First-principles data

Task: estimate the r2SCAN+SOC result for ordered Hf1.5Zr1.5TaN (space group Fmmm, No. 69).
Answer: D(E) averaged from about 0.2 eV below to about 0.2 eV above E_F 0.565 states/eV per atom

Task: estimate the DFT-r2SCAN result for AsS (space group C2/c) (at 1.5 GPa).
Answer: orientationally averaged effective hole mass (harmonic average) 0.630 m_0

Q: What does DFT-r2SCAN give for BaSeBr (space group Immm)?
A: The calculated E_g is 1.93 eV.

Q: What does DFT-r2SCAN give for ordered Hg0.4Mg0.6S0.8Se0.2 (space group I-4m2, No. 119)?
A: The compression modulus is 57 GPa.

Task: estimate the TASK result for Cu2HgZrS2Te2 (space group C2, No. 5) (under uniaxial strain of -2.25% in the [001] direction, other dimensions fixed).
Answer: calculated direct band gap 0.588 eV

Q: What does DFT-r2SCAN give for Ca2Au2Cu3 (space group C2/m, No. 12) (under uniaxial strain of +2.4% in the [001] direction, other dimensions fixed)?
A: The mean nearest-neighbour distance is 2.694 Å, the shortest Cu–neighbor distance in the first coordination shell is 2.532 Å and the distance from copper to the furthest atom in its first coordination sphere is 3.192 Å.

Task: estimate the DFT-PBEsol result for ZrRuMnAl (space group F-43m) (+1.6% uniaxial strain along [001]).
Answer: average volume per atom 14.8 Å3/atom

Q: What does DFT-PBEsol give for MgMnSi (space group P4/nmm, No. 129) (uniaxial [001] strain of +2.4%)?
A: The mean transverse normal strain is -0.509 %.

Task: estimate the DFT-r2SCAN result for Pt6CuSb (space group I4/mmm, No. 139).
Answer: D(E) averaged from about 0.4 eV below to about 0.4 eV above E_F 0.692 states/eV per atom

Q: What does DFT-r2SCAN give for SrAg2SnS3Se (space group P1) (+1.5% uniaxial strain along [010], other dimensions held) (remark: doubtful: a control may not isolate what it is meant to, or may not be quite as described)?
A: The energy relative to the unstrained structure is 0.829 meV atom⁻¹ and the uniaxial stress (tension positive) is 0.783 GPa.

Task: estimate the DFT-r2SCAN result for Tl4C2SeS5 (space group C2) (remark: doubtful).
Answer: orientationally averaged effective hole mass (harmonic average) 1.343 m_0

Task: estimate the DFT-PBEsol result for barium titanium selenide (space group P3m1, No. 156).
Answer: E_form -1.24 eV atom⁻¹

Q: What does DFT-r2SCAN give for LaHfAgN (space group Cmcm, No. 63)?
A: The D(E) averaged from about 0.2 eV below to about 0.2 eV above E_F is 0.387 states/eV per atom.

Q: What does DFT-PBEsol give for ScY2GaN4 (space group Cmmm)?
A: The calculated E_g is 0.52 eV.

Q: What does DFT-HSE06 give for ordered MgS0.5Te0.5 (space group P-4m2, No. 115)?
A: The E − E(I-42d ordering) is 24.83 meV atom⁻¹.

Task: estimate the DFT-HSE06 result for ordered Cd0.75Zn0.25S0.75Se0.25 (space group P4/mmm, No. 123).
Answer: D(E) averaged from about 0.2 eV below to about 0.2 eV above E_F 0.035 states/eV per atom

Q: What does OFR2 give for LiZn2AlO4 (space group I-42m, No. 121)?
A: The average electron effective mass is 0.32 m_0.

Task: estimate the PBEsol+DMFT result for Ti3O (space group R32, No. 155) (at a pressure of 8 GPa).
Answer: largest local d moment surviving at long times in the paramagnet 0.113 μ_B, largest instantaneous d-shell magnetic moment 1.621 μ_B and mass enhancement m*/m 1.233

Q: What does DFT-PBEsol give for LaY3Ag4O4 (space group I4mm, No. 107) (ε_biax = -2% in the (100) plane)?
A: The average volume per atom is 17.9 Å3/atom.

Q: What does evGW@r2SCAN give for C7H8N4S (space group P21, No. 4)?
A: The calculated direct band gap is 5.782 eV.

Task: estimate the DFT-PBEsol result for MnFe2Ni (space group P4/mmm, No. 123) (remark: doubtful).
Answer: stiffness matrix element C12 21.93 GPa, stiffness matrix element C13 151.5 GPa, stiffness matrix element C33 323.5 GPa, stiffness matrix element C44 171.6 GPa, maximum spin magnetic moment on a single atom 1.823 μ_B and Poisson's ratio from the Hill-averaged bulk and shear moduli 0.248

Q: What does DFT-r2SCAN give for Pu4BiAs3 (space group Pm-3m, No. 221)?
A: The E_form is -1.23 eV atom⁻¹.

Q: What does DFT-PBEsol give for ZnMg2S2Se (space group C2, No. 5)?
A: The E_form is -1.10 eV atom⁻¹.

Q: What does r2SCAN+rVV10 give for IrGeTe4 (space group P2/m, No. 10) (keeping the IrSnTe4 lattice)?
A: The D(E) averaged from about 0.2 eV below to about 0.2 eV above E_F is 0.396 states/eV per atom, the Voigt–Reuss–Hill shear modulus is 24.26 GPa, the VRH Young's modulus is 60.12 GPa and the Poisson's ratio from the Hill-averaged bulk and shear moduli is 0.239.